Calculations on Te replacing As adjacent to a Ga vacancy in AsGa (charge 0, spin 1, about C3v symmetry, nucleus: Ga with 4 As at 2.45 to 2.46 Å, 4.82 Å from the atom with the most spin, mean of 6 alike) with HSE06 (remark: the ground state is unsure; probably depends on the cell's size; the isotropic part lacks core polarization) yield an isotropic hf interaction constant a of ⁶⁹Ga of -5.87 MHz and a b(⁶⁹Ga) (axial hf term, A∥ = a + 2b) of 0.13 MHz.
With DD-PBE0 on HSE06 geometries, we obtain for Mn replacing Ga adjacent to Sc replacing Ga in GaN (charge -1, spin 5/2, about Cs symmetry, nucleus: Ga with 4 N at 1.90 to 1.97 Å, 3.18 Å from the atom with the most spin, mean of 2 alike) (remark: the isotropic part lacks core polarization) an isotropic hf interaction constant a of ⁶⁹Ga of 8.04 MHz and a b(⁶⁹Ga) (axial hf term, A∥ = a + 2b) of 0.61 MHz.
Calculations on C replacing O adjacent to Cl replacing O in beta-Ga2O3 (charge 0, spin 1/2, on the O site with 3 Ga at a mean 1.91 Å and the O site with 4 Ga at a mean 2.01 Å, about Cs symmetry, nucleus: Ga with 4 O at 1.95 to 2.14 Å, 1 C at 1.97 Å and 1 Cl at 2.48 Å, 1.97 Å from the atom with the most spin, mean of 2 alike) with r2SCAN on HSE06 geometries (remark: this charge is never the stable one; the isotropic part lacks core polarization; in a test radical the isotropic part was over 25% off the all-electron value) yield an isotropic hf interaction constant a of ⁶⁹Ga of -94.5 MHz and a b(⁶⁹Ga) (axial hf term, A∥ = a + 2b) of 4.44 MHz.